DFT-HSE06 gives the (100) surface of Sr3NF3 (Pm-3m) (ending in Sr2NF over SrF2, from the bulk band edges) a conduction band minimum below the vacuum level of 0.32 eV.
DFT-r2SCAN gives the (001) LaPtZn₃ surface (Cmcm, orthorhombic) (top layer half a plane of Zn, then LaPtZn) a scalar surface stress ½ Tr f (positive if tensile) of 0.3 N/m.